Task: estimate the SG4 result for Ba4SnPbBi5 [Pm] (remark: doubtful: it includes the strain energy of another functional's geometry).
Answer: Ba₄Sn₂Bi₅–Ba₄Pb₂Bi₅ mixing energy (P2/m endmembers as reference) 1.020 meV atom⁻¹